| Crystal | Functional | Remark | Defect segregation energy, E_seg, from the RuAl bulk to the boundary (negative for attraction) [eV] |
|---|---|---|---|
| in-plane migration of the substitutional Cu plus Ru-site vacancy pair along the Σ3 (112)[1-10] symmetric tilt boundary of RuAl with the CsCl structure | PBEsol | not checked against measurements | -0.35 |